Calculated properties

Formula, Symmetry, System, Method, Result
orthorhombic CdMn2O4 (cadmium manganite), No. 70, -, revTPSS, highest spin moment of any atom 3.622 μB
tetragonal intermetallic NiRu, No. 123, -, PBEsol, bulk modulus K 286 GPa
rhombohedral Na2TiMoO6 (sodium titanium molybdenum oxide), No. 146, -, rSCAN, theoretical band-gap energy 2.4 eV
D03 GaFe3, -, no spin, PBEsol, electronic DOS in a window of about ±0.4 eV centered on the Fermi energy 2.014 states/eV per atom; relative energy vs. the run started from ferromagnetic order 327.8 meV per Fe atom